DFT results

amorphous InGaZnO4, In atom (neighbours O at 2.05, 2.10, 2.13, 2.15 and 2.25 Å; nearest metal Ga at 3.04 Å; 4.07 Å from the defect) at an O vacancy (charge +1; the missing O was bonded to 1 In, 1 Ga and 1 Zn; nearest metals In at 1.9 Å, Zn at 2.1 Å, Ga at 2.3 Å, In at 3.0 Å and In at 3.4 Å) | LAK on r2SCAN geometries (remark: a learned potential made the glass; it may ionize in a larger cell; this form is never the stable one in HSE06) | s-channel spin population in the atom's projector augmented-wave sphere 0.003 electrons | spin-up minus spin-down p occupancy of the atom's PAW sphere 0.001 electrons | d contribution to the atomic spin moment inside the PAW sphere 0.000 electrons
In-Ga-Zn oxide (amorphous, 2:1:2 metal atomic ratio), In atom (neighbours O at 2.14, 2.15, 2.27 and 2.30 Å; nearest metal Zn at 3.29 Å; 2.18 Å from the defect) with the most spin in its sphere at an O vacancy (charge +1; the missing O was bonded to 1 In and 3 Zn; nearest metals In at 2.2 Å, Zn at 2.2 Å, Zn at 2.3 Å, Zn at 2.5 Å and Zn at 3.7 Å) | HSE06 on r2SCAN geometries (remark: a learned potential made the glass; it may ionize in a larger cell; this form is never the stable one in HSE06) | s-channel spin population in the atom's projector augmented-wave sphere 0.180 electrons | spin-up minus spin-down p occupancy of the atom's PAW sphere 0.068 electrons | d contribution to the atomic spin moment inside the PAW sphere 0.003 electrons
In-Ga-Zn oxide (amorphous, 1:3:6 metal atomic ratio), O atom (neighbours Ga at 1.88 Å (which has 4 O), Ga at 1.91 Å (4 O), Zn at 1.97 Å (3 O); 5.93 Å from the defect) at an O vacancy holding one H (charge 0; as H on metal; the missing O was bonded to 2 Ga and 2 Zn; nearest metals Zn at 1.8 Å, Zn at 2.2 Å, Ga at 2.7 Å, Ga at 3.1 Å and Ga at 3.4 Å) | LAK on r2SCAN geometries (remark: a learned potential made the glass; this form is never the stable one in HSE06) | s-channel spin population in the atom's projector augmented-wave sphere 0.010 electrons | spin-up minus spin-down p occupancy of the atom's PAW sphere 0.058 electrons
non-crystalline Ga-Zn oxide of metal composition Ga:Zn = 5:1, Ga atom (neighbours O at 1.87 and 1.87 Å; H at 1.68 Å; nearest metal Ga at 2.93 Å; 1.6 Å from the defect) with the most spin in its sphere at an O vacancy holding one H (charge 0; as H on metal; the missing O was bonded to 3 Ga; nearest metals Ga at 1.6 Å, Ga at 1.8 Å, Ga at 2.3 Å, Ga at 3.4 Å and Ga at 3.5 Å) | r²SCAN (remark: a learned potential made the glass; this form is never the stable one in HSE06) | s-channel spin population in the atom's projector augmented-wave sphere 0.199 electrons | spin-up minus spin-down p occupancy of the atom's PAW sphere 0.134 electrons | d contribution to the atomic spin moment inside the PAW sphere 0.000 electrons
non-crystalline Ga-Zn oxide of metal composition Ga:Zn = 1:1, Ga atom (neighbours O at 1.92, 1.96, 2.02, 2.08, 2.10 and 2.21 Å; nearest metal Zn at 2.96 Å; 4.66 Å from the defect) at an O vacancy (charge +1; the missing O was bonded to 1 Ga and 2 Zn; nearest metals Zn at 1.7 Å, Ga at 1.9 Å, Zn at 2.1 Å, Ga at 3.1 Å and Ga at 3.4 Å) | HSE06 on r2SCAN geometries (remark: a learned potential made the glass; this form is never the stable one in HSE06) | s-channel spin population in the atom's projector augmented-wave sphere 0.001 electrons | spin-up minus spin-down p occupancy of the atom's PAW sphere 0.001 electrons | d contribution to the atomic spin moment inside the PAW sphere 0.000 electrons
In-Ga-Zn oxide (amorphous, 1:1:2 metal atomic ratio), In atom (neighbours O at 2.12, 2.13, 2.17, 2.27 and 2.34 Å; nearest metal Ga at 3.02 Å; 2.17 Å from the defect) with the most spin in its sphere at an O vacancy (charge +1; the missing O was bonded to 2 In and 2 Zn; nearest metals Zn at 1.8 Å, In at 2.2 Å, In at 2.5 Å, Zn at 2.6 Å and Ga at 3.3 Å) | HSE06 on r2SCAN geometries (remark: a learned potential made the glass; this form is never the stable one in HSE06) | s-channel spin population in the atom's projector augmented-wave sphere 0.050 electrons | spin-up minus spin-down p occupancy of the atom's PAW sphere 0.040 electrons | d contribution to the atomic spin moment inside the PAW sphere 0.012 electrons
In-Ga-Zn oxide (amorphous, 2:3:1 metal atomic ratio), In atom (neighbours O at 2.08, 2.16, 2.20, 2.28 and 2.31 Å; nearest metal Ga at 3.01 Å; 2.01 Å from the defect) at an O vacancy (charge +1; the missing O was bonded to 2 In and 2 Ga; nearest metals Ga at 1.9 Å, In at 2.0 Å, In at 2.6 Å, Ga at 2.7 Å and Zn at 3.0 Å) | HSE06 on r2SCAN geometries (remark: a learned potential made the glass; this form is never the stable one in HSE06) | s-channel spin population in the atom's projector augmented-wave sphere 0.053 electrons | spin-up minus spin-down p occupancy of the atom's PAW sphere 0.044 electrons | d contribution to the atomic spin moment inside the PAW sphere 0.011 electrons
In-Ga-Zn oxide (amorphous, 3:1:1 metal atomic ratio), In atom (neighbours O at 2.10, 2.11, 2.19, 2.21, 2.22 and 2.33 Å; nearest metal In at 3.00 Å; 3.0 Å from the defect) at interstitial H (charge 0; as H on metal; nearest metals Zn at 1.7 Å, Zn at 2.0 Å, In at 2.9 Å, In at 3.0 Å and In at 3.2 Å) | LAK on r2SCAN geometries (remark: a learned potential made the glass; the structure isn't a minimum in HSE06; this form is never the stable one in HSE06) | s-channel spin population in the atom's projector augmented-wave sphere -0.002 electrons | spin-up minus spin-down p occupancy of the atom's PAW sphere -0.003 electrons | d contribution to the atomic spin moment inside the PAW sphere 0.000 electrons